baddeleyite-type hafnium dioxide, Co on the Hf site, charge +2, spin 3/2, about C1 symmetry, nucleus: Hf with 7 O at 2.02 to 2.30 Å, 3.85 Å from the atom with the most spin | HSE06 (remark: hardly checked against measurements for such a metal; a lower, rearranged state exists; the ground state is unsure; the isotropic part lacks core polarization) | smallest-magnitude principal value of the ¹⁷⁷Hf hyperfine tensor: -8.53 MHz | ¹⁷⁷Hf A-tensor eigenvalue of intermediate magnitude: -9.14 MHz | ¹⁷⁷Hf A-tensor eigenvalue of largest magnitude: -9.86 MHz